First-principles data

According to BEEF-vdW, Mn4VFeGe2N2 (I422, #97) (remark: doubtful) has a formation energy per atom of -0.25 eV per atom.
At the optB88-vdW level, Y4AuCu2Zn (R-3m) shows a N(E) within ~0.4 eV of E_F of 0.757 states/eV per atom.
According to LDA, a Ni atom occupying a Rh lattice site (Ni_Rh) in C15 LaRh2 (Fd-3m, #227) (1 in 16) (remark: doubtful: the average over energy may be far from the value at the Fermi level itself, and can even change the other way) has a N(E) within ~0.4 eV of E_F of 0.658 states/eV per atom.
At the HSE06 level, the (110) AgInSn2 surface (P4/mmm, #123) (11.7 Å film) shows a theoretical VBM–CBM gap of 0.00 eV.
At the PBEsol level, a neutral Sn antisite on the Ge site (Sn_Ge) (next to 4 Sn) in Si7Ge3Sn4 (P1, #1) (28-atom cell, from the pure elements) shows a formation enthalpy of 0.28 eV.
At the r²SCAN level, the (11-20) HgZnSSe surface (R3m, #160) (4.0 Å film) shows a nearest-neighbor distance averaged over all atoms of 2.355 Å, a film thickness t from the outermost nuclear positions of 2.801 Å and a minimum interatomic distance of 2.248 Å.
According to EAM (force field), Ti5Co4Al (P4/mmm, #123) (remark: doubtful: it relaxed to a cell whose proportions differ from the given one's by over 8%) has a lowest zone-center optical phonon frequency (negative if imaginary) of 59.70 cm⁻¹.
At the PET-MAD-S 1.6+D3(BJ) (machine-learned potential) level, InGa2Te2Se (Cm, #8) (remark: without LO-TO splitting) shows a highest Γ-point phonon frequency of 288 cm⁻¹.
At the HSE06 level, a (110)-oriented film of BaSr2Zn (about 8 Å thick (on the ordered crystal's own axes), with Ca for the outermost Ba) shows a theoretical VBM–CBM gap of 0.00 eV.
According to SevenNet-l3i5 (machine-learned potential), distrontium silicate (Fddd, #70) has a V/N of 15.6 A^3/atom.
According to PBEsol, VMo4 (C2/m, #12) has a formation energy per atom of -0.08 eV per atom.
At the r²SCAN+rVV10 level, the (110) Sc4TiIn5 surface (P4/mmm, #123) (8.8 Å film) shows a N(E) within ~0.2 eV of E_F of 0.668 states/eV per atom and a maximum local spin moment of 1.191 Bohr magnetons.